- LiGa(CO3)2·10H2O in No. 2: hybrid DFT (HSE06) calculated minimum vertical gap between the valence and conduction bands 6.68 eV
- As4Ba2CoFeZn2 in No. 115: DFT (r2SCAN) bulk modulus 58 GPa
- Ag3GaO4Pd in No. 11: DFT (r2SCAN) (remark: the magnetic order is undecided) highest magnetic moment on any atom 0.35 Bohr magnetons, magnetization 0.00 T, unsigned degree of spin polarisation at E_F 0.00 %, magnetic energy difference ΔE = E_other − E_FM (lowest-energy other order) -4 meV per magnetic atom
- AlMn6Sb in No. 123: DFT (r2SCAN) formation enthalpy -0.12 eV/atom
- Cl4ORe in No. 79: hybrid DFT (HSE06) calculated bandgap energy 1.98 eV
- Fe2GeS4 (iron germanium sulfide) in No. 111: r2SCAN+rVV10 net spin moment 0.00 μB/atom
- Ba3PbPo3Te in No. 221: r2SCAN+rVV10 formation enthalpy -1.51 eV/atom
- Bi4S5Te in No. 31: r2SCAN+rVV10 formation enthalpy -0.40 eV/atom
- As2Ge6Te9 in No. 160, (10-14) surface plane: r2SCAN+rVV10 surface energy σ 0.25 J m⁻²
- F7FeZr in No. 36: r2SCAN+U+rVV10 net spin moment 0.00 μB/atom
- CuS4SbTi in No. 12: r2SCAN+rVV10 ρ_calc 3.79 g/cc, energy relative to competing phases 101 meV atom⁻¹, E_coh per atom 4.20 eV/atom, density of states at the Fermi level 0.04 per eV per atom
- CrS (chromium(II) sulfide) in No. 216: DFT (r2SCAN) (remark: the magnetic order is undecided) highest magnetic moment on any atom 3.42 Bohr magnetons, magnetization 1.12 T, unsigned degree of spin polarisation at E_F 100 %, magnetic energy difference ΔE = E_other − E_FM (lowest-energy other order) 0.0 meV per magnetic atom; vs expt.: CrS (monoclinic, C2/c): ordered moment 3.4 μB (for Cr, neutron diffraction)
- Ba2HgIrO6 in Fm-3m: r2SCAN+rVV10 formation enthalpy -1.75 eV/atom
- Pb3Se4 in No. 5: r2SCAN+rVV10 formation enthalpy -0.57 eV/atom
- Cu2Mo2S5 in No. 149: r2SCAN+rVV10 ρ_calc 5.18 g/cc, energy relative to competing phases 55 meV atom⁻¹, E_coh per atom 4.64 eV/atom, density of states at the Fermi level 0.10 per eV per atom
- Cu4O6Si in No. 21: r2SCAN+U ρ_calc 5.22 g/cc